Calculated properties

When a Ba8Mg(100) slab (I4/mmm) (thickness t = 14.2 Å) is calculated with BEEF-vdW (remark: doubtful: it includes the strain energy of another functional's geometry), the specific surface energy is 0.33 J m⁻².